First-principles data

optB88-vdW//rev-vdW-DF2 gives CH3CH2I* → CH2CH2I* + H* on Mo(110) precovered with 1.8 CH2CHCHCH2/nm² (1.12 nm² cell) (remark: the same calculation in rev-vdW-DF2 missed its lab check on clean surfaces' barriers; an adsorbed state may be short-lived; the layer has a lower arrangement that the search missed; the saddle is mainly another motion than the bond's breaking; further bonds break past the saddle) a reverse activation barrier from the separately adsorbed products of 0.52 eV.
RPBE on r2SCAN geometries predicts that the recoil ejection of GeF from the surface of initially bare Ge(100), with buckled dimers (p(2×2)), then modified (added F: 4.7 per nm²) (kick along the outward normal to the group GeF as a whole, which has 3 Ge-Ge bonds to the surface and whose Ge lies 1.64 Å below the highest atom, 1.28 nm² cell at 0 K) (remark: the same calculation in r2SCAN missed its lab check on differences between elements' cohesive energies) has a frozen-atom removal energy (to take neutral GeF far away with every atom frozen) of 3.75 eV.
DD-PBE0 on HSE06 geometries gives a pair made of an Al substitutional on Si and an Al substitutional on Si in 3C-SiC (F-43m, No. 216) (3C polytype, charge -1, spin 1/2, about C2v symmetry, nucleus: C with 4 Si at 1.87 to 1.89 Å, 3.0 Å from the atom with the most spin, mean of 4 alike) an isotropic ¹³C hyperfine coupling a of 2.29 MHz, an axial ¹³C hyperfine coupling b (A∥ = a + 2b) of 2.78 MHz and a net spin on the atom (in its Voronoi cell) of 0.023 electrons.
DD-RSH-CAM predicts that interstitial B in ordered Mg0.5Zn0.5Se (P-4m2, No. 115) (an ordered alloy) has a distance from the B atom to its nearest neighbour, Se (charge +3) of 2.10 Å, a distance from the B atom to its nearest neighbour, Zn (charge +1) of 1.96 Å, a distance from the B atom to its nearest neighbour, Se (charge 0) of 1.87 Å and a distance from the B atom to its nearest neighbour, Se (charge -1) of 1.95 Å.